Computed values

monoclinic Ag2 Au1 In4 in C2/m by AM05 → electronic density of states near the Fermi level (within about 0.2 eV) 0.392 states/eV per atom
monoclinic O4 Ru1 Tl4 in C2/m by DFT-PBEsol → electronic density of states near the Fermi level (within about 0.2 eV) 0.367 states/eV per atom, spin polarisation in the vicinity of the Fermi level 77.72 %, highest spin magnetic moment among all atomic sites 1.371 μB
FeRuPt4Ni4 in P4mm, -0.75% biaxial strain in the (110) plane by HSEsol → electronic density of states near the Fermi level (within about 0.2 eV) 0.417 states/eV per atom, spin polarisation in the vicinity of the Fermi level -20.15 %, highest spin magnetic moment among all atomic sites 3.391 μB
orthorhombic Pd1 V4 in Fmmm, pressure: 12 GPa by r2SCAN+SOC → electronic density of states near the Fermi level (within about 0.2 eV) 1.108 states/eV per atom
tetragonal Mo2 Pt2 W1 in I4mm, same cell size and shape as WMo2Co2 by v2-sregTM → electronic density of states near the Fermi level (within about 0.2 eV) 0.522 states/eV per atom
orthorhombic Cu2 Rh5 in Immm, same cell size and shape as Co5Cu2 by DFT-HSE06 → electronic density of states near the Fermi level (within about 0.2 eV) 0.671 states/eV per atom
Sm2CN2O2 in P-3m1 by PBEsol+SOC → electronic density of states near the Fermi level (within about 0.2 eV) 1.810 states/eV per atom, highest spin magnetic moment among all atomic sites 4.963 μB, max. abs. orbital moment on a single atom 1.971 μB
orthorhombic Cu1 O4 Sn1 Zn2 in Imm2, pressure: 8 GPa by TASK → electronic density of states near the Fermi level (within about 0.2 eV) 0.384 states/eV per atom
tetragonal Al1 Cr6 Si1 in P4/mmm by DFT-r2SCAN (remark: doubtful) → electronic density of states near the Fermi level (within about 0.2 eV) 0.482 states/eV per atom, spin polarisation in the vicinity of the Fermi level -98.55 %, Voigt–Reuss–Hill shear modulus 94.01 GPa, VRH-averaged elastic modulus E 223.6 GPa, stiffness matrix element C11 249.9 GPa, stiffness matrix element C12 39.21 GPa
MoTa2Nb4 in C2/m, at 9 GPa by WC → electronic density of states near the Fermi level (within about 0.2 eV) 1.092 states/eV per atom
tetragonal Hf2 Pd1 Si2 in P4/mbm by revTPSS → electronic density of states near the Fermi level (within about 0.2 eV) 0.345 states/eV per atom
rhombohedral Al2 Co2 Ni1 in R3m by HSE12 → electronic density of states near the Fermi level (within about 0.2 eV) 0.140 states/eV per atom, spin polarisation in the vicinity of the Fermi level 27.46 %, highest spin magnetic moment among all atomic sites 1.980 μB